crystal  symmetry  case  method  result
Sr₄BiAsO  I4mm, tetragonal  -  r²SCAN+rVV10  single-axis rms displacement u_rms (Sr, 298 K) 0.112 Å; single-axis rms displacement u_rms (Bi, 298 K) 0.098 Å; single-axis rms displacement u_rms (As, 298 K) 0.102 Å; single-axis rms displacement u_rms (O, 298 K) 0.097 Å
K₂ThSeS₂  C2/m, monoclinic  -  r²SCAN+rVV10  specific heat c_v at 298 K 0.314 kJ/(kg K)
Ag₃In(AsO₄)₂  C2/m, monoclinic  -  r²SCAN  energy above the convex hull 10 meV atom⁻¹; cohesive energy E_c 3.93 eV/atom; density 6.31 g/cm3
Ba₂Ru₃O₁₀  C2/m, monoclinic  at 600 kelvin  r²SCAN  frequency ω at which the normalized cumulative κ_L of 100 nm grains reaches 50% 63 cm-1; frequency ω at which the normalized cumulative κ_L of 100 nm grains reaches 90% 384 cm-1